crystal & space group & system & method & result \\
\hline
Mo$_{2}$CoB$_{2}$ & Immm, #71 & - & r²SCAN & longest B bond length in the first coordination shell 2.067 angstrom \\
B$_{3}$N$_{2}$P & C222, #21 & under 6 GPa & r²SCAN & longest B bond length in the first coordination shell 1.836 angstrom; ΔV/V -2.112 % \\